Calculated properties

Formula & Space group & Theory & Result \\
\hline
V4HO3 & Pm-3m & DFT (r2SCAN) & D$_{calc}$ 5.64 g/cm^3; cohesion energy 5.33 eV/atom; total density of states (TDOS) at E$_F$ 0.23 per eV per atom \\
Rb4WO5 & C2 & DFT (r2SCAN) & atomic volume 20.5 Å^3/atom \\